Calculations on an ordered monolayer of the amine C8H19N (R-NH2 → RNH2*, R = octyl) on α-Al2O3 (surface orientation (0001), no adsorbates) (grafting density 5.11 molecules/nm², 1 per simulation cell) with r²SCAN+rVV10 on rev-vdW-DF2 geometries (remark: this kind of calculation missed its lab check; such changes were mostly too negative) yield a work function change upon coating (vacuum level shift, no band bending) of -3.77 eV.

Calculations on an ordered monolayer of the phosphonic acid C2H7O3P (R-PO(OH)2 → RPO3H* + ½ H2, R = ethyl) on clean copper (111) surface (grafting density 3.64 molecules/nm², 1 per simulation cell) with BEEF-vdW on rev-vdW-DF2 geometries (remark: this kind of calculation missed its lab check; such changes were mostly too negative) yield a ΔWF upon coating of -0.88 eV.

With optB88-vdW on rev-vdW-DF2 geometries, we obtain for an ordered monolayer of the carboxylic acid C13H23F3O2 (R-COOH → RCOO* + H*, R = 12,12,12-trifluorododecyl, H* on a surface anion) on bare monoclinic HfO2(-111) (2.29 molecules per nm², 1 per cell) (remark: this kind of calculation missed its lab check; such changes were mostly too negative) a work function change upon coating (vacuum level shift, no band bending) of -1.15 eV.

Calculations on an ordered monolayer of the carboxylic acid C13H26O2 (R-COOH → RCOO* + ½ H2, R = dodecyl) on clean ruthenium (0001) surface (grafting density 3.97 molecules/nm², 1 per simulation cell) with BEEF-vdW on rev-vdW-DF2 geometries (remark: this kind of calculation missed its lab check; such changes were mostly too negative) yield a ΔWF upon coating of -1.53 eV.

Calculations on an ordered monolayer of the phosphonic acid C8H19O3P (R-PO(OH)2 → RPO3H* + ½ H2, R = octyl) on clean molybdenum (110) surface (grafting density 3.58 molecules/nm², 1 per simulation cell) with rev-vdW-DF2 (remark: this kind of calculation missed its lab check; such changes were mostly too negative) yield a ΔWF upon coating of -1.80 eV.

Calculations on an ordered monolayer of the phosphonic acid C18H39O3P (R-PO(OH)2 → RPO3* + H2, R = octadecyl) on clean tungsten (110) surface (grafting density 4.04 molecules/nm², 2 per simulation cell) with r²SCAN+rVV10 on rev-vdW-DF2 geometries (remark: this kind of calculation missed its lab check; such changes were mostly too negative) yield a ΔWF upon coating of -1.79 eV.

With BEEF-vdW on rev-vdW-DF2 geometries, we obtain for an ordered monolayer of the phosphonic acid C10H6F17O3P (R-PO(OH)2 → RPO3H* + H*, R = 1H,1H,2H,2H-perfluorodecyl, H* on a surface anion) on bare Cu2O(111) (1.61 molecules per nm², 1 per cell) (remark: this kind of calculation missed its lab check; such changes were mostly too negative; a non-stoichiometric surface may be more stable; protons moved, so the layer isn't quite the equation's product; includes a rearrangement of the surface) a work function change upon coating (vacuum level shift, no band bending) of -1.13 eV.

With optB88-vdW on rev-vdW-DF2 geometries, we obtain for an ordered monolayer of the aminosilane C6H17NSi (O-H* + R-SiMe2(NMe2) → O-SiMe2R* + HNMe2, R = ethyl) on β-Si3N4(0001) with 6.0 OH and 6.0 NH per nm² (2 molecules per nm², 1 per cell) (remark: this kind of calculation missed its lab check; such changes were mostly too negative) a work function change upon coating (vacuum level shift, no band bending) of -1.13 eV.

With optB88-vdW on rev-vdW-DF2 geometries, we obtain for an ordered monolayer of the phosphonic acid C11H25O3P (R-PO(OH)2 → RPO3H* + H*, R = undecyl, H* on a surface anion) on unmodified WO3(001) in the monoclinic phase (grafting density 1.84 molecules/nm², 1 per simulation cell) (remark: this kind of calculation missed its lab check; such changes were mostly too negative; protons moved, so the layer isn't quite the equation's product) a work function change upon coating (vacuum level shift, no band bending) of -1.24 eV.

With r²SCAN+rVV10 on rev-vdW-DF2 geometries, we obtain for an ordered monolayer of the phosphonic acid C8H19O3P (R-PO(OH)2 → RPO3H* + H*, R = octyl, H* on a surface anion) on pristine anatase TiO2(101) (grafting density 2.58 molecules/nm², 1 per simulation cell) (remark: this kind of calculation missed its lab check; such changes were mostly too negative) a work function change upon coating (vacuum level shift, no band bending) of -1.34 eV.

Calculations on an ordered monolayer of the thiol C4H10S (R-SH → RS* + H*, R = butyl, H* on a surface anion) on bare wurtzite ZnO(10-10) (grafting density 2.98 molecules/nm², 1 per simulation cell) with rev-vdW-DF2 (remark: this kind of calculation missed its lab check; such changes were mostly too negative) yield a work function change upon coating (vacuum level shift, no band bending) of -1.52 eV.

Calculations on an ordered monolayer of the aminosilane C15H35NSi (O-H* + R-SiMe2(NMe2) → O-SiMe2R* + HNMe2, R = undecyl) on α-cristobalite SiO2(101) surface with 4.9 single silanol groups per nm² (grafting density 2.45 molecules/nm², 2 per simulation cell) with rev-vdW-DF2 (remark: this kind of calculation missed its lab check; such changes were mostly too negative) yield a work function change upon coating (vacuum level shift, no band bending) of -0.74 eV.

Calculations on an ordered monolayer of the thiol C6HF5S (R-SH → RS* + ½ H2, R = pentafluorophenyl) on clean gold (111) surface (grafting density 3.43 molecules/nm², 2 per simulation cell) with rev-vdW-DF2 (remark: this kind of calculation missed its lab check; without the metal adatoms that real thiolates bind; such changes were mostly too negative; without the herringbone reconstruction) yield a ΔWF upon coating of 0.14 eV.

Calculations on an ordered monolayer of the carboxylic acid C3H6O2 (R-COOH → RCOO* + ½ H2, R = ethyl) on uncoated TiN(100) substrate (grafting density 3.2 molecules/nm², 2 per simulation cell) with BEEF-vdW on rev-vdW-DF2 geometries (remark: this kind of calculation missed its lab check; such changes were mostly too negative) yield a ΔWF upon coating of 0.18 eV.